Q: What does r²SCAN+rVV10 give for Rb2CaPbCl6 in P21/c?
A: The electron effective mass is 1.20 m_e.

Task: estimate the r2SCAN result for calcium hexafluoroplatinate (CaPtF6) in P-31c, no. 163.
Answer: electron effective mass 6.20 m_e

Task: estimate the r2SCAN result for TlMgPS4 in P21/m, no. 11.
Answer: electron effective mass 0.53 m_e

Q: What does r2SCAN give for Na3Np3GeS8 in R-3m, no. 166?
A: The electron effective mass is 4.50 m_e.